Computed values

According to r2SCAN, monoclinic ZnHgSSe (space group Cc, #9) (remark: doubtful: it includes the strain energy of another functional's geometry) has a ΔH_mix relative to Hg2SSe (I-42d) and Zn2SSe (I-42d) of 6.257 meV atom⁻¹.